## Hf2SnO6, sheet
HSE06@PBE results
calculated band gap: 5.23 eV

## In<sub>5</sub>AlN<sub>6</sub> in P3m1, silicon-for-indium substitution (site 1 of 5), 1 out of 15
PET-OMAD-S (machine-learned potential) results
substitution energy: -2.75 eV

## LaIrGe3 in I4mm
rev-vdW-DF2 results
density of states within about 0.2 eV of the Fermi level: 0.295 states/eV per atom

## (001) BiSb surface in P2/m, film 12.8 angstroms in thickness
DFT-PBEsol results
work function: 4.22 eV

## Sn<sub>2</sub>PtS<sub>5</sub>Se in P3m1
DFT (LDA) results
remark: doubtful: it includes the strain energy of another functional's geometry
formation energy: -0.47 eV per atom

## (010) Ga surface in Cmce, film 11.5 angstroms in thickness
PET-MAD-S 1.6 (machine-learned potential) results
surface energy: 1.03 J/m²
expt.: Ga (Cmce): mean surface energy = 0.77 J/m² (293 K)

## Rh<sub>2</sub>Al<sub>9</sub>, film, in (001) orientation,, film thickness ~9 Å
DFT-PBEsol results
work function: 4.44 eV

## CuPt-ordered GaAlAs2 in R3m, Si substituting for As (next to 1 Al and 3 Ga), 1 in 14
PET-OMat-S (machine-learned potential) results
substitution energy: 1.27 eV

## (110) TiNbSi<sub>4</sub> surface in F222, film 4.1 angstroms in thickness
DFT-PBE results
work function: 4.28 eV

## MoSeTe in C2/m, two-dimensional crystal, 1-layer
PBE+D3(BJ) results
electron affinity: 3.76 eV

## (010) HfTiSi<sub>2</sub> surface in Pmc2<sub>1</sub>, film 10.3 angstroms in thickness
r²SCAN+SOC results
density of states within about 0.2 eV of the Fermi level: 0.643 states/eV per atom

## Cd<sub>3</sub>S<sub>2</sub>Se in P3m1, neutral cadmium self-interstitial, 24 atoms per supercell
DFT-PBE results
calculated gap between filled and empty levels: 0.000 eV